Compound & Symmetry & System & Method & Remark & Result \\
\hline
near-interfacial O vacancy in the am-Al2O3/ZnO(11-20) heterostructure & - & 5.3 Å into the amorphous Al2O3 from interface 1, at a site bonded to 3 Al, Fermi level at the VBM of ZnO, against O2 molecules & DFT-r2SCAN & one site in one model; includes a wider rearrangement of the stack; not converged with the cell's size; a lower structure may be missing; not checked against measurements & formation energy, charge state +2 1.12 eV \\
amorphous In-Zn-O with In:Zn = 1:2 & - & O atom (bonded to 2 In and 2 Zn; 3.19 Å from the defect) at interstitial H (charge -1; as H on metal; nearest metals Zn at 1.7 Å, Zn at 1.8 Å, In at 2.9 Å, Zn at 3.0 Å and Zn at 3.2 Å) & DFT-r2SCAN & such values missed their lab check; a learned potential made the glass; usually not the lowest form at this charge & ¹⁷O quadrupole coupling C_Q (eQV_zz/h) -2.47 MHz; quadrupolar asymmetry 0.71 \\
ordered Hf0.5Zr0.5O2 & Pc, monoclinic & Y(Zr)-V(O), on the O site with 1 Hf + 2 Zr neighbours at a mean 2.11 Å, net spin 1 μB at charge -2 and 0 μB at charge -3 & DD-r2SCAN & one charge is never the lowest (negative U); the pair isn't bound at some charges; such values missed their lab check & relaxation energy in charge state -2, from the equilibrium geometry of charge state -3 0.95 eV; electron–phonon coupling strength (Huang–Rhys factor) in charge state -2, from the geometry of charge state -3 38; effective phonon energy at charge -2, -2/-3 configuration coordinate 19 meV; relaxation energy in charge state -3, from the equilibrium geometry of charge state -2 0.80 eV; electron–phonon coupling strength (Huang–Rhys factor) in charge state -3, from the geometry of charge state -2 29; effective phonon energy at charge -3, -2/-3 configuration coordinate 20 meV \\
bare TiN(100) slab & - & one impact of a neutral 50 eV Ar atom, incident along the normal, on a line that passes 0.63 Å from N at the top and 1.49 Å from Ti 0.2 Å below the top, slab at 0 K & r2SCAN molecular dynamics & not checked against measurements; one trajectory, not a mean & E_kin(reflected Ar) 9.11 eV; scattered Ar energy normalized to its incident energy 18.2 %; Ar reflection angle (from the surface normal) 22 degrees; angular deflection of the scattered argon from its initial direction 158 degrees \\
monoclinic hafnium oxide & P21/c, monoclinic & Nb(Hf)-N(i), in its lowest form at each charge & DFT-r2SCAN & not checked against measurements & lowest eigenvalue of the elastic dipole tensor in charge state 0 (positive for lattice expansion) -2.6 eV; intermediate principal elastic dipole component, charge 0 (sign convention: positive = expansive) 4.4 eV; P1 in the 0 charge state (elastic dipole principal values ordered P1 ≥ P2 ≥ P3, positive for dilatation of the crystal) 10.4 eV \\
Cl on O's site in amorphous In-Ga oxide (In:Ga = 1:5) & - & Fermi level at the conduction band minimum, against ½Cl2 and ½O2 & HISS & a learned potential made the glass; not checked against measurements & site-to-site variation (standard deviation) of ΔHf for the defect with charge +1 0.57 eV \\
EtSH adsorbed on bare tetragonal SrTiO3(001), TiO2-ended & - & coverage 0.83 per nm², intact & r2SCAN+rVV10 & the real surface's reconstruction is left out & deformation energy of the surface 0.11 eV; energy cost of distorting the adsorbate from its free geometry to its adsorbed geometry 0.04 eV; adsorbate-surface interaction energy relative to the deformed fragments -1.20 eV; non-local van der Waals contribution to the adsorption energy -0.30 eV \\
hydroxylated MgO(111) (13.1 bridging OH/nm²) & - & F atom (bonded to C; accepting an H bond from O; one of 2 alike) of intact adsorbed CF2, coverage 1.09 per nm² & PBEsol ΔSCF on r2SCAN+rVV10 geometries & not checked against measurements; at best metastable, as a reacted form is lower & F 1s BE shift (reference: F attached to C in CF2 vapor) -6.53 eV \\
reaction of aqueous HF with SiH(SiH3)(OH)-H (a cluster model of silicon) that breaks the Si-H bond & - & 3 further explicit waters, etchant at 1 mol/L, associative path & DLPNO-CCSD(T)/CBS//B3LYP-D4 plus ωB97M-V/SMD solvation & this method missed its lab check; in ωB97M-V/SMD it lies below a neighboring minimum, so is no barrier from that side & free energy of activation from the separated reactants to the first transition state at 25 °C (Si–F bond formation with 2 hydrogen transfers) 71.9 kJ mol⁻¹ \\
reaction AlH2(N(CH3)2)* → AlH(N(CH3)2)* + H* on Al/Cu-terminated η2-CuAl(001) (axes b < c < a) & - & - & RPBE//rev-vdW-DF2 & - & ETS − EIS, with the adsorbed reactant as initial state 0.69 eV; TS energy vs. gas-phase reactant -0.92 eV \\
ordered In0.25Al0.75P & P-43m, cubic & Sb(P) defect, an ordered alloy, with the pure elements as reservoirs & DFT-HSE06 & not checked against measurements & formation energy with the Fermi level at midgap 1.19 eV; preferred defect charge q with the electron chemical potential at mid-gap 0.00 e; formation energy in the +1 charge state with the Fermi level at the valence band maximum 1.13 eV; formation energy in the 0 charge state with the Fermi level at the valence band maximum 1.19 eV \\
germanium & - & B(Ge)-N(Ge), at the measured lattice, charge 0, C3v symmetry & DFT-PBEsol & - & ⟨d(N–Ge)⟩ (defect N, 3 neighbors, 64-site cell, 1 k-point) 1.954 Å; ⟨d(B–Ge)⟩ (defect B, 3 neighbors, 64-site cell, 1 k-point) 2.060 Å \\
perovskite BaTiO3 with 1 Ca for Ba and 1 Hf for Ti in 8 formula units & - & one quasi-random cell, stress-free, space group R3m, pseudocubic axes a ≤ b ≤ c & DFT (LDA) & the same calculation in PBEsol on the r2SCAN+rVV10 structure missed its lab check & optical dielectric constant along the a axis 5.86; b-axis optical permittivity 5.86; optical permittivity ε∞ along c 5.86 \\
α-alumina & - & N(i) defect, charge +3, no free-carrier scattering, 1e20 defects/cm³, averaged over directions & HSE06 (partly with r2SCAN force constants) + T-matrix and Boltzmann transport & the same calculation in r2SCAN missed its lab check on dopants that give free carriers; the defect's scattering is probably a little low & phonon thermal conductivity at room temperature including only the defect's force-constant perturbation and not its mass 27.0 W/m·K \\
TiTaN2 & I41/amd, tetragonal & F hopping between interstitial positions, in the fastest direction, nearly isotropic, under 1 bar each of HF and H2, as if the solution stayed dilute and no compound formed & r2SCAN + harmonic transition-state theory & not checked against measurements; the real crystal is probably full of vacancies, unlike this ideal one & common logarithm of the permeability coefficient in atoms per metre per second at 100 °C -48.8; common logarithm of the permeability coefficient in atoms per metre per second at 400 °C -19.1; common logarithm of the permeability coefficient in atoms per metre per second at 800 °C -5.3 \\
aqueous-phase hydrolysis of the B–N linkage in the cluster B(OH)2-NHBH2 modelling boron nitride & - & 3 further explicit waters, in pure water, associative path & ωB97M-V/C-PCM//B3LYP-D4 & this method missed its lab check; a lower path may exist & log10(k_Eyring/s⁻¹) per bond at 25 °C in pure water -7.5 \\
gas-phase protolysis Co(EtCp)2 + HCOOH → Co(EtCp)(HCOO) + EtCpH & - & EtCpH: 1-ethylcyclopentadiene & PBE0-D3(BJ)//ωB97X-D3(BJ) & the same calculation in ωB97M-V missed its lab check on activation energies; part of the path wasn't followed, so the barrier may be higher & ΔH‡ (298 K, doublet path, vs. separated reactants) 67.5 kJ mol⁻¹ \\
TiSi2O6 in the amorphous state & - & one Ne atom & transition-state theory on rev-vdW-DF2 on r2SCAN+rVV10 geometries & not checked against measurements; a learned potential made the glass; uncertain by an order of magnitude or more; a real film may be far more permeable & base-10 logarithm of the dilute-gas permeability P in mol/(m s Pa) at 25 °C, median across 5 cells -23.1; base-10 logarithm of the dilute-gas permeability P in mol/(m s Pa) at 200 °C, median across 5 cells -19.6; base-10 logarithm of the dilute-gas permeability P in mol/(m s Pa) at 400 °C, median across 5 cells -17.9; base-10 logarithm of the dilute-gas permeability P in mol/(m s Pa) at 900 °C, median across 5 cells -16.1 \\
SiO2 on (001)-oriented Si0.75Ge0.25 strained to match the silicon lattice & - & O atom (bonded to 2 Si at 1.65 Å with an angle of 125°; 2.5 Å from the defect's centre; 1.4 Å into the Si0.75Ge0.25 from the interface) at interstitial H (charge 0; spin moment 1 μB; 0.6 Å into the amorphous SiO2 from the interface) in a stack & PBEsol ΔSCF on HSE06 geometries & atoms' shifts narrowly missed their lab check; one small model of the interface; the alloy is an ordered stand-in; includes a wider rearrangement of the stack; includes this model's interface dipole & initial-state component of the O 1s binding-energy shift, referenced to the average peak position inside the pristine a-SiO2 0.19 eV; core-hole screening part of the oxygen 1s XPS peak shift from the mean position inside the defect-free amorphous SiO2 layer -1.48 eV \\
YAl3N4 & Cm, monoclinic & Au(Y) defect, an ordered alloy & DD-RSH-CAM & - & shortest Au–N bond length, q = -2 2.09 Å; Δr(Au) from the lattice site, q = -2 0.52 Å \\
β-Si3N4(0001) with 6.0 NH2 and 6.0 NH per nm² & - & band of the symmetric Si-N stretch of NH bonded to two Si (mixed with the symmetric Si-C stretch of CH3 bonded to Si; rock of CH3 bonded to Si; one mode per cell) at the reacting site after the step N-H* + SiMe2(NMe2)2 → N-SiMe2(NMe2)* + HNMe2, 1.5 nm² cell & r2SCAN+rVV10 & the product may have lower forms; less sure, as it couples to atoms that were held & relative weight of the specified vibration in the band 31 % \\
amorphous multicomponent oxide with In, Ga and Zn cations in a mole ratio of 3:2:1 & - & Zn atom (neighbours O at 2.03, 2.05, 2.07, 2.29 and 2.31 Å; H at 1.69 Å; nearest metal Zn at 2.77 Å; 1.69 Å from the defect) at an O vacancy holding one H (charge -1; as H on metal; the missing O was bonded to 1 In, 2 Ga and 1 Zn; nearest metals Ga at 1.8 Å, In at 1.9 Å, Ga at 2.3 Å, Zn at 2.3 Å and Ga at 3.5 Å) & HSE06 ΔSCF on r2SCAN geometries & not checked against measurements; a learned potential made the glass; metals trap two of the electrons, and in HSE06 such forms are almost never as stable as charge +1; without the cell's charged background, about 0.2 eV higher per unit of positive charge & Zn 2p XPS binding energy shift vs. the mean over Zn atoms in the defect-free film -0.11 eV \\
monoclinic zirconia & - & C(O)-La(Zr), in its lowest form at each charge & DD-r2SCAN & not checked against measurements & V_rel (q = +3, EF = VBM) 8.7 Å3; defect relaxation volume in charge state +3 at EF = E_CBM 9.7 Å3; change in formation energy per unit tensile biaxial strain in the (001) plane for charge state +3 with the Fermi level at the valence band maximum -276 meV/%; strain derivative of the defect formation energy under uniaxial tension along [100], charge state +3, Fermi level at the VBM 37 meV/% \\
4H-silicon carbide & - & Si(C)-O(i), 4H polytype, charge 0, on the C site with 4 Si at 1.89 Å, atom: O with 2 Si at 1.59 to 1.61 Å, part of the defect & PBEsol ΔSCF on r2SCAN geometries & such values missed their lab check & O 1s BE shift referenced to the oxygen-on-carbon defect with charge +2 -3.00 eV \\